compound & case & functional & remark & ΔW_sep per solute atom (Rice-Wang), solute at the most stable site of either fracture surface, negative for embrittlement [eV] \\
\hline
substitutional Sb on Si sites at the (101) twin boundary of MnP-type NiSi & one solute atom per 1.01 nm² & PBEsol & not checked against measurements; the fracture surfaces are metastable & -1.32 \\